Crystal & Symmetry & System & Functional & A$_{iso}$(¹³C) [MHz] & Axial component b of the carbon-13 hyperfine tensor (A∥ = a + 2b) [MHz] & ∫(ρ↑ − ρ↓) dV over the atom's Voronoi cell [electrons] & l = 0 projected spin population in the atom's PAW sphere [electrons] & PAW-sphere p spin population of the atom [electrons] \\
\hline
C & Fd-3m, No. 227 & $\mathrm{S_{C}}$ center, charge +1, spin 1/2, about C3v symmetry, nucleus: C with 4 C at 1.53 to 1.55 Å, 3.9 Å from the atom with the most spin, mean of 6 alike & HSE06 & 7.24 & 0.54 & 0.005 & 0.001 & 0.002 \\
4H-SiC & P63mc & Be on Si's site next to S on C's site, 4H polytype, charge +1, spin 1/2, on the hexagonal site of Si and the quasi-cubic site of C, about C1 symmetry, nucleus: C with 4 Si at 1.88 to 1.89 Å, 2.98 Å from the atom with the most spin & HSE06 & 8.21 & 5.58 & 0.049 & 0.002 & 0.030 \\